First-principles data

We ran PBEsol on HSE06 geometries on an O vacancy with added 2 H (charge +4; 0.3 Å into the amorphous HfO2 from the interface; nearest its centre are H at 2.2 Å, O at 2.3 Å and O at 2.3 Å) in a stack of amorphous HfO2 on an amorphous SiO2 substrate (remark: atoms' shifts narrowly missed their lab check; one small model of the interface; includes a wider rearrangement of the stack; an unsure alignment; the passivant doesn't stay bonded at the defect) and found that its initial-state O 1s binding-energy shift caused by the defect (one atom 2.3 Å from the defect's centre, the lower in value of 2 sorts there) is 0.42 eV, its initial-state O 1s binding-energy shift caused by the defect (one atom 2.3 Å from the defect's centre, the higher in value of 2 sorts there) is 1.57 eV, its initial-state O 1s binding-energy shift caused by the defect (one atom 2.6 Å from the defect's centre) is 0.72 eV, its initial-state O 1s binding-energy shift caused by the defect (one atom 2.7 Å from the defect's centre) is 3.32 eV, its initial-state Si 2p binding-energy shift caused by the defect (one atom 2.7 Å from the defect's centre) is 2.06 eV and its initial-state Hf 4f binding-energy shift caused by the defect (one atom 2.9 Å from the defect's centre) is 0.95 eV.